Simulation summary

- AlAs4Ga5N2 (Cm, monoclinic), +1.5% uniaxial strain along [001]: PET-OMAD-S (machine-learned potential) total energy per atom referenced to zero strain 1.278 meV per atom, uniaxial stress σ (positive in tension) 1.603 GPa
- As4Zr3 (I-43d, cubic), -2.4% uniaxial strain along [001], other dimensions held: SevenNet-0 (machine-learned potential) total energy per atom referenced to zero strain 5.659 meV per atom, uniaxial stress σ (positive in tension) -4.188 GPa
- BaCaNbO6Ta (F-43m, cubic), on the lattice of BaSrTaNbO6: HSE density of states within about 0.2 eV of the Fermi energy 0.233 states/eV per atom
- Ag2BiGaGeO6 (C2, monoclinic): DD-RSH-CAM absorption edge at α = 10 μm⁻¹ 4.911 eV, reflectivity at 589 nm 11.77 %, refractive index n (λ = 589 nm) 2.044, 589 nm extinction coefficient 0.000, refractive index n (λ = 193 nm) 2.612, 193 nm extinction coefficient 0.632
- CoNbO3 (R-3, rhombohedral): WC (remark: not the ground state; doubtful: it includes the strain energy of another functional's geometry) formation energy -1.82 eV per atom
- C7H8N4S (P21): r2SCAN+D3(BJ) formation energy -0.06 eV per atom
- FeIrSi2Y (I-4m2, tetragonal), -2% biaxial strain in the (001) plane: r²SCAN lattice constant a 3.939 Å, lattice constant c 9.842 Å, crystallographic density Dx 8.551 g/cm3, mean nearest-neighbor separation 2.460 Å, shortest Y nearest-neighbour distance 3.053 Å, maximum first-shell bond length around yttrium 3.152 Å
- Hf3PtSb2Zr3 (P-62m, hexagonal), -1% biaxial strain in the (11-20) plane: GGA-PBEsol density of states within about 0.2 eV of the Fermi energy 0.573 states/eV per atom, total energy per atom referenced to zero strain 3.021 meV per atom, mean in-plane stress (negative in compression) -2.341 GPa
- ScWFe (Imma): MACE-MPA-0 (machine-learned potential) mean atomic volume 16.4 A^3/atom
- CsCrSO6 (P312), spins up-up-down: r²SCAN theoretical electronic band gap 0.60 eV
- MoSnV2 (Ama2, orthorhombic), -0.75% biaxial strain in the (010) plane: r²SCAN mean atomic volume 15.4 A^3/atom
- Ni2PtRu3 (Pmma, orthorhombic), on the lattice of Fe3PtNi2: HSEsol theoretical electronic band gap 0.00 eV